O34 Rh1 Ta13 (P1, #1) by the Bethe-Salpeter equation (on r2SCAN's bands) -> BSE binding energy of the lowest singlet exciton 1.387 eV, ΔEST 430.9 meV, E(first non-dark singlet) − E(S1) 921 meV